DFT results

[HISS] Ni₂Ru₂Mo(1 1 0) surface (space group I4mm), 3.7 Å film: calculated band gap = 0.00 eV
[HSE06] Sr₅Se₄Te(1 0 0) surface (space group I4/m), 14.9 Å film: calculated band gap = 2.86 eV
[HSEsol] SnPb₃O₆(112̄0) surface (space group R3̄), 11.9 Å film: calculated band gap = 1.92 eV
[HSE06] Ga₂Au₄Y₃(0 1 0) surface (space group C2/m), 4.5 Å film: calculated band gap = 0.00 eV
[BLYP] Al₄InIr₅(1 0 1) surface (space group P4/mmm), 8.8 Å film: calculated band gap = 0.00 eV
[HSE06] SnGaZr₄C₂(112̄0) surface (space group P6̄m2), 8.3 Å film: calculated band gap = 0.00 eV
[HSE12] Ga₃PAs₂(0 1 0) surface (space group Cmc2₁), 10.2 Å film: calculated band gap = 1.96 eV
[HSE06] PbSnCo (space group P4/mbm): calculated band gap = 0.00 eV
[r²SCAN] Hg₄CdSe₂Te₃ (space group Cm): calculated band gap = 0.00 eV
[SOGGA] TiV2 (space group P63/mmc), (10-10) surface, 8.7 Å film: calculated band gap = 0.00 eV
[WC] Al₂GeS(1 1 0) surface (space group I4̄2d), 3.9 Å film: calculated band gap = 1.39 eV
[GLLB-SC] Sr₄Te₃S (space group Pm3̄m): calculated band gap = 3.57 eV
[PBEsol] Al₂Ir₃Mo(1 1 0) surface (space group P4/mmm), 8.1 Å film: calculated band gap = 0.00 eV
[PBEsol] Mo₂TiHfN₄(0 1 0) surface (space group C2/m), 7.2 Å film: calculated band gap = 0.00 eV
[rev-vdW-DF2] NiPd₃S₈ (space group R3̄m): calculated band gap = 0.00 eV
[HSEsol+SOC] ZrY₂P₃(1 0 0) surface (space group I4/mmm), 3.9 Å film: calculated band gap = 0.00 eV
[vdW-DF-C09] Sn₂Co(1 0 1) surface (space group I4/mcm), 4.1 Å film: calculated band gap = 0.00 eV
[HSE06] GaIn₄As₄Sb(1 0 0) surface (space group I4̄m2), 4.3 Å film: calculated band gap = 1.32 eV
[HSE06] Pb₅STe₄(0 1 0) surface (space group C2/m), 6.7 Å film: calculated band gap = 0.40 eV
[HSE06] ZnCu₃Ba₄ (space group Pmm2): calculated band gap = 0.00 eV
[HSE06] InP(0 0 1) surface (space group P4₂/mnm), 10.4 Å film: calculated band gap = 1.43 eV [measured: bulk InP (sphalerite, F-43m): band gap = 1.35 eV (at Γ)]
[HSE06] BiNi₂SbAs₂ (space group P2₁): calculated band gap = 0.00 eV
[HSE06] ZrO2 (space group C2/m), (010) surface, 11.8 Å film: calculated band gap = 5.42 eV [measured: bulk ZrO2 (phase not stated): band gap = 5.8 eV]
[HSE06] Pt₂MgSrSi₂(101̄0) surface (space group P3̄m1), 11.0 Å film: calculated band gap = 0.00 eV